Computed values

* Ba<sub>3</sub>Bi<sub>2</sub>SSr [No. 71]: PET-OMat-S (machine-learned potential) (remark: doubtful: the cell and its end members may not have kept one structure) energy of mixing ΔE<sub>mix</sub> (reference states: Sr<sub>4</sub>Bi<sub>2</sub>S and Ba<sub>4</sub>Bi<sub>2</sub>S, both in space group I4/mmm) -30.40 meV/atom
* Ba<sub>2</sub>Bi<sub>2</sub>SSr<sub>2</sub> [No. 139]: DFT (PBEsol) (remark: doubtful: the cell and its end members may not have kept one structure) energy of mixing ΔE<sub>mix</sub> (reference states: Sr<sub>4</sub>Bi<sub>2</sub>S and Ba<sub>4</sub>Bi<sub>2</sub>S, both in space group I4/mmm) -80.16 meV/atom